Within LDA, Mn3VIn2B4 (Cm) is found to have a density of states within about 0.4 eV of the Fermi energy of 0.746 states/eV per atom, a near-E_F spin polarization of -0.33 % and a largest on-site spin moment of 0.534 μB.

Within MACE-MPA-0+D3(BJ) (machine-learned potential), neutral V_Al in MoSi2-type OsAl2 ((001) biaxial strain ε = -1.6%, 27-atom cell, Os-rich limit) is found to have a ΔE_f of 1.64 eV.

Within LDA, a nanosheet of HfSSe (P3m1) (layer count 2) (remark: doubtful) is found to have an electron affinity of 5.49 eV.

Titanium-site vanadium in Hf2TiS6 (P-1) (1-in-4 replacement) was studied in PBE+D3(BJ) (remark: doubtful), where its total magnetic moment per cell equals 0.032 μB and its largest on-site spin moment equals 0.031 μB.